First-principles data

Within LAK, CuNiRu (P3m1, #156) is found to have a density of states within about 0.2 eV of the Fermi level of 1.084 states/eV per atom and a mean Fermi velocity of 3.232 10⁵ m/s.
Hf2Si3N5 (I4/mmm, #139) was studied in GGA-PBE, where its density of states within about 0.2 eV of the Fermi level equals 0.218 states/eV per atom.
RuFeCr2N (P4/mmm, #123) (-1% isotropic strain within the (110) plane) was studied in GGA-PBEsol, where its density of states within about 0.2 eV of the Fermi level equals 1.154 states/eV per atom, its energy relative to the unstrained cell equals 4.136 meV/atom and its mean in-plane stress, positive in tension equals -6.412 GPa.
Within r²SCAN, L12 ZnPt3 (Pm-3m, #221) is found to have a density of states within about 0.2 eV of the Fermi level of 0.909 states/eV per atom.
ZrMoS4 (P2/m) (at 2 GPa) was studied in GFN1-xTB (tight binding) (remark: doubtful: it relaxed to a cell whose proportions differ from the given one's by over 8%), where its density of states within about 0.2 eV of the Fermi level equals 1.057 states/eV per atom.
Within GGA-PBEsol, VNbTaN3 (P3m1, #156) (uniaxial strain ε = +3% along [0001]) (remark: doubtful) is found to have a density of states within about 0.2 eV of the Fermi level of 0.088 states/eV per atom.
TaScC2 (P6_3/mmc, #194) was studied in GGA-PBE, where its density of states within about 0.2 eV of the Fermi level equals 0.154 states/eV per atom.
VPtSi (P6_3/mmc, #194) (+1.5% isotropic strain within the (0001) plane) was studied in rSCAN, where its density of states within about 0.2 eV of the Fermi level equals 0.586 states/eV per atom, its spin polarisation near the Fermi level equals 41.30 % and its largest spin moment on one atom equals 2.091 μB.